1. SiMe3(OH) adsorbed on α-cristobalite SiO2(101) with 4.9 single silanols per nm², associative (non-dissociative) adsorption at 0.61 nm⁻²: HSE06-D3//r2SCAN+rVV10 (remark: the same calculation in r2SCAN+rVV10 missed its lab check) binding energy to the surface (negative if bound) -0.99 eV
2. melt-quenched amorphous InGaZnO4 (quench rate 270 K/ps), Ga atom (bonded to 5 O at 1.84 to 2.15 Å) (the higher in coupling of 2 such), quenched sample no. 3, free of defects: HSE06 on r2SCAN geometries (remark: such values missed their lab check; a learned potential made the glass; the sign means little, as η is near 1) gallium-71 quadrupolar coupling C_Q -9.7 MHz
3. the reaction Ru(hfac)* + O* → Ru(CF3C(O)CC(CF3)O)* + OH* on Ru(0001), hfac: hexafluoroacetylacetonate: harmonic transition-state theory on rev-vdW-DF2 (remark: this method missed its lab check on barriers; the barrier may be far too high, as the path may not begin at the reactant's lowest pose) log10(k_f/s⁻¹) at 200 °C, per site at unit coverages -1.3, log10(k_f/s⁻¹) at 300 °C, per site at unit coverages 1.3, log10(k_f/s⁻¹) at 400 °C, per site at unit coverages 3.1, log10 k_b (s⁻¹ per site, unit coverages) at 300 °C 4.5
4. clean m-HfO2(001), O atom (bonded to Mo, and to Hf of the surface) of intact adsorbed MoO2Cl2, adsorbate coverage of 0.95 per nm²: PBEsol ΔSCF on r2SCAN+rVV10 geometries (remark: not checked against measurements; the surface is metastable, as it has a lower form; partly dissociated, with a bond stretched by over 18%; at best metastable, as a reacted form is lower; a bond of the surface opens) O 1s core-electron binding energy shift (ΔCEBE) relative to O bound to Mo in an isolated MoO2Cl2 molecule -2.00 eV
5. H in place of O in the a-HfO2 stack between Ti3AlC(001) electrodes, N = 7.2×10¹³ cm⁻², 1.8 Å from the electrode's outermost plane at interface 1, site with 1 Al and 2 Hf bonds: GGA-PBEsol (remark: one site in one model; the oxide holds a little charge at the Fermi level; only its sign was checked against measurements) change in electron barrier height, ΔΦ_B,n (positive = higher EWF) -0.03 eV
6. HCOOH* dissociation to HCOO* and H* on the Mo(110) surface at a Cp precoverage of 2.3 nm⁻², lateral cell area: 1.75 nm²: RPBE//rev-vdW-DF2 (remark: any barrier to entering the layer is left out) TS energy vs. gas-phase reactant 0.20 eV
7. isolated slab with 6 metal-atom layers built from bulk P42/nmc Hf0.5Zr0.5O2 in the (001) orientation, indexed with a = 3.6 Å, b = 3.6 Å, c = 5.2 Å, alternating Hf/Zr planes, (1×2) surface cell, unpassivated: r2SCAN+rVV10 (remark: not checked against measurements; it may have no barrier to the lower form; only metastable) surface energy σ (mean of both faces) 1.70 J/m², ΔE vs. bulk monoclinic (P21/c) 548.4 meV per cation, excess energy over the most stable geometry identified for the same slab 15 meV per cation, vacuum-level difference ΔE_vac between the two sides (absolute value) 0.00 eV
8. bare Si(100) p(2×2) surface with tilted dimers, N atom (in C6H16NSi; bonded to 2 C and Si, and to Si of the surface) of reacted SiH3(NiPr2) (split into C6H16NSi (on Si) and H (on Si)), adsorbate coverage of 0.85 per nm²: PBEsol ΔSCF on r2SCAN+rVV10 geometries (remark: not checked against measurements; other products may be lower) N 1s core-electron binding energy shift (ΔCEBE) relative to N attached to 2 C and Si in an isolated SiH3(NiPr2) molecule 1.22 eV